First-principles data

r2SCAN predicts that Ag6AuGe in Amm2 has a principal component of the electric field gradient at the gold site of -3.45 ×10²¹ V/m², a η of the EFG at Au of 0.49, an Au NQCC (absolute value) of 45.7 MHz and a highest nuclear quadrupole resonance frequency of gold of 23.7 MHz.
r2SCAN+rVV10 predicts that SrNbO₃(101) [Pnma]/BN(100) [F4̄3m] has a shortest interfacial contact distance of 1.39 Å.
r2SCAN+rVV10 with HSE06 band edges gives Bi₂O₂Se(103) [I4/mmm]/AlAs(110) [F4̄3m] a barrier height for electrons going from AlAs to Bi₂O₂Se of -1.74 eV.
r2SCAN + spin-orbit coupling predicts that rhombohedral intermetallic Mn₂Pd₄GaSn in R3̄m has a Mn orbital moment for magnetization along the c axis of 0.014 μ_B and a local orbital moment on Mn for spin quantisation along the a axis of 0.015 μ_B.